| Crystal | Space group | System | Functional | Remark | E_vac − E_F [eV] |
|---|---|---|---|---|---|
| NiTi3 | - | (001)-oriented slab, t ≈ 8 Å, outermost Ni atoms replaced with Pt | GGA-PBEsol | - | 4.17 |
| (001) tetragonal Cu4MgP2 surface | P42/mnm | 7.4 Å thick film | GGA-PBEsol | doubtful | 5.02 |
| (010) orthorhombic Ga3Ge2PtSc2Y surface | Amm2 | 5.9 Å thick film | GGA-PBEsol | - | 3.62 |
| (010) orthorhombic BaGe2Ru2 surface | Fddd | 13.1 Å thick film | r²SCAN | - | 3.83 |